| Formula | System | Theory | Remark | Result |
|---|---|---|---|---|
| adsorbate-free Ru (0001) facet | C atom (bonded to 2 H, N and C) of intact adsorbed (3-aminopropyl)triethoxysilane, coverage 0.63 per nm² | PBEsol ΔSCF on r²SCAN+rVV10 geometries | its lab check passed, but had no case like this | core-level C 1s binding energy (from the Fermi level, calibrated to one measured line) 286.16 eV |
| hydroxylated monoclinic HfO$_2$($\bar{1}$11) surface (2.3 terminal OH/nm², 2.3 bridging OH/nm²) | C atom (in C9H16HfN2; bonded to 3 H and N; one of 3 alike) of the adsorbed product of the step O-Hf(C5H5)(NMe2)2* + O → O-Hf(C5H5)(NMe2)(NMeCH2)* + OH (earlier: HfCp(NMe2)3 binds at O-H and loses NMe2 as HNMe2), coverage 0.76 per nm² | HSE06 ΔSCF on r²SCAN+rVV10 geometries | its lab check passed, but had no case like this; the product may have lower forms | core-level C 1s binding energy (from the vacuum level of the adsorbate-free surface, calibrated to one measured line) 290.34 eV |
| bare, unpassivated (101) surface of the anatase polymorph of TiO$_2$ | C atom (bonded to 3 H and In; one of 3 alike) of intact adsorbed InMe3, coverage 0.86 per nm² | PBEsol ΔSCF on r²SCAN+rVV10 geometries | its lab check passed, but had no case like this | core-level C 1s binding energy (from the vacuum level of the adsorbate-free surface, calibrated to one measured line) 288.39 eV |
| Si(110), with one H on each top Si atom | C atom (in C5H3F6O2; bonded to H and 2 C) of reacted hexafluoroacetylacetone (enol) (turned into C5H3F6O2 (with H from the slab, on Si)), coverage 0.80 per nm² | r²SCAN ΔSCF on r²SCAN+rVV10 geometries | its lab check passed, but had no case like this; other products may be lower | core-level C 1s binding energy (from the vacuum level of the adsorbate-free surface, calibrated to one measured line) 289.61 eV |
| pristine β-Si$_3$N$_4$(0001) | C atom (in CH3; bonded to 3 H, and to Si of the surface) of the adsorbed product of the step AlMe2(OiPr) → AlMe(OiPr)* + Me*, coverage 0.67 per nm² | PBEsol ΔSCF on r²SCAN+rVV10 geometries | its lab check passed, but had no case like this; the surface is metastable, as it has a lower form; the product may have lower forms | core-level C 1s binding energy (from the vacuum level of the adsorbate-free surface, calibrated to one measured line) 289.07 eV |
| bare Ge(100), with buckled dimers (p(2×2)) | C atom (bonded to 3 H and C; one of 2 alike) of intact adsorbed AlMe2(OiPr), coverage 0.78 per nm² | r²SCAN ΔSCF on r²SCAN+rVV10 geometries | its lab check passed, but had no case like this | core-level C 1s binding energy (from the vacuum level of the adsorbate-free surface, calibrated to one measured line) 289.46 eV |
| hydroxylated monoclinic ZrO2(-111), with 4.5 bridging OH per nm² | C atom (bonded to 2 H and 2 C; one of 2 alike) of intact adsorbed butanal, coverage 0.75 per nm² | PBEsol ΔSCF on r²SCAN+rVV10 geometries | its lab check passed, but had no case like this; a bond of the surface opens | core-level C 1s binding energy (from the vacuum level of the adsorbate-free surface, calibrated to one measured line) 289.71 eV |
| α-cristobalite SiO$_2$ (101) with silanol number α$_{OH}$ = 4.9 nm⁻² (single silanols) | C atom (in C8H21N2Sn; bonded to 3 C and Sn) of the adsorbed product of the step O-H* + Sn(tBu)(NMe2)3 → O-Sn(tBu)(NMe2)2* + HNMe2, coverage 0.61 per nm² | HSE06 ΔSCF on r²SCAN+rVV10 geometries | its lab check passed, but had no case like this; the product may have lower forms | core-level C 1s binding energy (from the vacuum level of the adsorbate-free surface, calibrated to one measured line) 290.88 eV |